Calculated properties

Compound  Functional  Remark  Result
individual Y atom on a free-standing 1H-WS2 monolayer in which O occupies one S site of the upper S plane  r2SCAN+rVV10  not checked against measurements  activation energy for passing through the sheet from above, starting from the landing site 6.16 eV; E_a for penetration of the sheet from below, from the landing site 4.91 eV
one In atom on free-standing pristine graphene, at 2% biaxial tension  HSE06+rVV10 on r2SCAN+rVV10 geometries  not checked against measurements  penetration barrier through the sheet from the landing site 11.75 eV
one Br atom on free-standing graphene with a four-atom hole (one C and its three neighbours) whose 6 rim atoms each carry one H  r2SCAN+rVV10  r2SCAN+rVV10 missed the one such barrier measured; the atom probably desorbs more easily than it passes  penetration barrier through the sheet from the landing site 2.17 eV
one Re atom on free-standing monolayer 1T-HfSe2 with one Se vacancy in the upper face  HSE06+rVV10 on r2SCAN+rVV10 geometries  not checked against measurements  activation energy for passing through the sheet from above, starting from the landing site 1.29 eV; E_a for penetration of the sheet from below, from the landing site 1.62 eV
one Ta atom on free-standing single-layer trigonal-prismatic (1H) MoS2 with one top-face S vacancy, at 4% biaxial tensile strain  HSE06+rVV10 on r2SCAN+rVV10 geometries  not checked against measurements; from below, a trap on the path costs more to leave; leaving the opening costs more  activation energy for passing through the sheet from above, starting from the landing site 2.00 eV; E_a for penetration of the sheet from below, from the landing site 0.14 eV
one Sc atom on free-standing monolayer 1T-TiS2 with two S vacancies, one in each face and as close as they can be  rev-vdW-DF2 on r2SCAN+rVV10 geometries  not checked against measurements; the empty opening is metastable; assumes that the spin changes freely  penetration barrier through the sheet from the landing site 0.91 eV
one V atom on free-standing graphene with a six-atom hole (one ring) whose 6 rim atoms each carry one F  RPBE on r2SCAN+rVV10 geometries  not checked against measurements; a trap on the path costs more to leave; leaving the opening costs more  penetration barrier through the sheet from the landing site 0.38 eV
lone yttrium adatom on suspended monolayer 1H-MoSe2 with one Mo and three of its coordinating Se atoms missing, cut from the upper surface  RPBE on r2SCAN+rVV10 geometries  not checked against measurements; assumes that the spin changes freely; leaving the opening costs more  activation energy for passing through the sheet from above, starting from the landing site 0.62 eV; E_a for penetration of the sheet from below, from the landing site 0.26 eV; trans-sheet penetration energy barrier measured from the deepest adsorption or binding site 0.85 eV